Simulation summary

Crystal & Symmetry & Theory & Mean atomic volume [Å³/atom] \\
\hline
AuCu3-type YSn3 & Pm-3m & WC & 25.2 \\